Calculated properties

[r2SCAN molecular dynamics] Cl-modified Ru(0001) (1.3 Cl nm⁻² added to the bare surface), recoil ejection of RuCl from the surface, kick along the outward normal to the group fragment of 1 Ru and 1 Cl as a whole with ligands that it shared with its neighbours, which has 9 Ru-Ru and 2 Cl-Ru bonds to the surface and whose Ru lies 1.95 Å below the highest atom, 0.76 nm² cell at 0 K, one trajectory after a recoil of 8.844 eV: force pulling the fragment of 1 Ru and 1 Cl back (at 169.09 fs) = 1.11 eV/Å, force pulling the fragment of 1 Ru and 1 Cl back (at 245 fs) = 0.61 eV/Å